Calculated properties

formation of B(CH₂)(CH₃)₂ and CHF₃ from B(CH₃)₃ and CF₃ via gas-phase abstraction | r2SCAN-D4//ωB97X-D3(BJ) (remark: the same calculation in ωB97M-V missed its lab check on activation energies) | enthalpy barrier at 298 K with respect to the free reactants on the doublet potential energy surface: 11.0 kJ/mol
gas-phase oxidative addition CuCp + CH3CH2I → Cu(C2H5)CpI | ωB97M-V//ωB97X-D3(BJ) (remark: this method missed its lab check on activation energies; backside and radical paths weren't searched) | H(TS) − H(separated reactants) at 298 K on the singlet (S = 0) surface: -24.6 kJ/mol
protonolysis reaction MoCl₅(g) + PH₃(g) → Mo(PH₂)Cl₄(g) + HCl(g) | PBE0-D3(BJ)//ωB97X-D3(BJ) (remark: the same calculation in ωB97M-V missed its lab check on activation energies) | enthalpy barrier at 298 K with respect to the free reactants on the doublet potential energy surface: 37.6 kJ/mol
formation of YCl₂ and SiCl₄ from YCl₃ and SiCl₃ via gas-phase abstraction | CCSD(T)//ωB97X-D3(BJ) (remark: the same calculation in ωB97M-V missed its lab check on activation energies; the saddle lies below the separated products; its basis overbinds saddles with such heavy atoms, so the barrier is probably too low) | enthalpy barrier at 298 K with respect to the free reactants on the doublet potential energy surface: -36.1 kJ/mol